{"compound": "amorphous SiO₂ surface with 4.1 OH groups per nm²", "system": "those unreacted O-H bonds that were held in place (1 per cell) around the step O-H* + O-HfCl3* → (O)2HfCl2* + HCl (earlier: HfCl4 binds at O-H and loses Cl as HCl), cell area 1.5 nm²", "method": "finite-field PBEsol", "remark": "not checked against measurements; one small patch, and a learned potential made the glass; each bond is taken as a local mode", "total infrared stretching intensity before the reaction step, polarised perpendicular to the surface [km/mol]": 0.0}